| crystal | symmetry | method | remark | net magnetic moment μ [μB per atom] |
|---|---|---|---|---|
| Rh4O3 | I41/amd, tetragonal | DFT (r2SCAN) | the magnetic order is undecided | 0.06 |
| V2Hf6Ge | P1, triclinic | DFT (r2SCAN) | the magnetic order is undecided | 0.03 |
| GaC3N5 | P1, triclinic | r²SCAN+rVV10 | - | 0.00 |
| Fe2SeS2 | P-1, triclinic | r²SCAN+rVV10 | the magnetic order is undecided | 0.09 |
| CaCdVO3Te | P21/m | DFT (r2SCAN) | the magnetic order is undecided | 0.14 |
| NbNi2O5 | P-1, triclinic | r²SCAN+U | - | 0.00 |
| VRhInO6 | Pm, monoclinic | DFT (r2SCAN) | the magnetic order is undecided | 0.06 |
| Ti2ZnGeS6 | Pna21, orthorhombic | r²SCAN+rVV10 | - | 0.00 |
| Sn2VO4F | P21 | r²SCAN+rVV10 | - | 0.00 |
| InSr2F7 | P21/c, monoclinic | DFT (r2SCAN) | - | 0.00 |
| MgCrC2O6 | P-1, triclinic | r²SCAN+U+rVV10 | - | 0.00 |
| ZrTi2N4 | C2/c | DFT (r2SCAN) | - | 0.00 |
| zinc-blende SrO | - | r²SCAN+rVV10 | - | 0.00 |
| TiCO3 | P21, monoclinic | r²SCAN+U+rVV10 | - | 0.00 |
| cubic TiSrO3 | - | DFT (r2SCAN) | - | 0.00 |
| CoYSr2O5 | Pnma, orthorhombic | r²SCAN+U | - | 0.00 |
| W2ZnBaTe6 | C2/m, monoclinic | DFT (r2SCAN) | - | 0.00 |
| Al2FeTa | P-1, triclinic | DFT (r2SCAN) | - | 0.00 |
| MoAgRbS4 | I-4, tetragonal | r²SCAN+rVV10 | - | 0.00 |
| Cs4SnGe8 | Cm | DFT (r2SCAN) | - | 0.00 |
| CuBe4O5 | Ama2 | r²SCAN+U | - | 0.00 |
| Ag3VO4 | R3m | DFT (r2SCAN) | - | 0.00 |
| RuBi2O7 | P1, triclinic | r²SCAN+rVV10 | - | 0.00 |
| Si2Sb3 | C2/m, monoclinic | r²SCAN+rVV10 | - | 0.00 |
| NbSnF6 | P21/c, monoclinic | r²SCAN+rVV10 | - | 0.00 |
| SnOS | Pnma, orthorhombic | r²SCAN+rVV10 | - | 0.00 |
| V2CoO5 | C2/c, monoclinic | r²SCAN+U | - | 0.62 |
| Rh2Os2Cr | R-3m, rhombohedral | DFT (r2SCAN) | - | 0.00 |
| Te2S5 | P212121 | DFT (r2SCAN) | - | 0.00 |
| SnZrSiO6 | Cccm, orthorhombic | r²SCAN+rVV10 | - | 0.00 |
| IrLuO4 | Pnma, orthorhombic | DFT (r2SCAN) | - | 0.00 |
| BeTa2C | P63/mmc, hexagonal | DFT (r2SCAN) | - | 0.00 |